Simulation summary

| Formula | System | Theory | Wave-like tunneling fraction of κ_L at room temperature from the HSE06 Boltzmann transport equation with one element's atomic mass altered [%] | 4ph share of the total scattering rate of heat-carrying phonons at room temperature (HSE06 phonon BTE, mass substitution on one element) [%] | 50% heat accumulation mean free path Λ_50 at room temperature from the Boltzmann transport equation (HSE06, mass substitution on one element) [nm] | a-axis lattice thermal conductivity at room temperature (BTE, HSE06, atomic mass of one element modified) [W/m-K] | BTE-calculated LTC along the b axis at room temperature using the HSE06 hybrid functional with one element assigned a different mass [W/m-K] | Lattice thermal conductivity along the c axis at room temperature (BTE, HSE06) with the atomic mass of one element altered [W/m-K] |
|---|---|---|---|---|---|---|---|---|
| chalcopyrite zinc silicon arsenide | temperature: 300, grain: 20, mass of: Zn, mass: 9.0 | Boltzmann equation in the hybrid HSE06, with Zn's mass set to 9 | 0.42 | 17.5 | 277.5 | 57.64 | 57.64 | 64.65 |